Calculated properties

formula & case & theory & remark & activation energy of the vacancy hop relative to Zr's own (barrier difference less binding) [eV] \\
\hline
Ag on Zr's site in amorphous Ru50Zr50 & mean over sites & RPBE on r2SCAN geometries & the same calculation in r2SCAN missed its lab check; a learned potential made the glass; some hops end in hardly any well; only 1 site gave a value; sites were chosen for an easy hop of the host's atom & -0.02 \\